crystal & symmetry & theory & result \\
\hline
LaUO2Cl2 & P4mm & r2SCAN+U shifted to the HSE06 gap & refractive index in the long-wavelength limit 2.08; high-frequency dielectric constant 4.32; refractive index at a wavelength of 589 nm 2.17; long-wavelength birefringence 0.058; Δn at 589 nm 0.068; direct absorption onset at α = 1 μm⁻¹ 2.37 eV \\
Tl$_{3}$F$_{4}$ & R$\bar{3}$m & r2SCAN shifted to the HSE06 gap & refractive index in the long-wavelength limit 1.80; high-frequency dielectric constant 3.23; refractive index at a wavelength of 589 nm 1.85; long-wavelength birefringence 0.015; Δn at 589 nm 0.016; ν$_{d}$ 19 \\
YAu$_{3}$F$_{12}$ & R$\bar{3}$c & r2SCAN shifted to the HSE06 gap & refractive index in the long-wavelength limit 1.66; high-frequency dielectric constant 2.75; refractive index at a wavelength of 589 nm 1.68; long-wavelength birefringence 0.146; Δn at 589 nm 0.159; ν$_{d}$ 39 \\
K$_{4}$ZrS$_{4}$ & P$\bar{1}$ & r2SCAN+rVV10 shifted to the HSE06 gap & refractive index in the long-wavelength limit 1.89; high-frequency dielectric constant 3.57; refractive index at a wavelength of 589 nm 1.96; long-wavelength birefringence 0.036; Δn at 589 nm 0.043; ν$_{d}$ 16 \\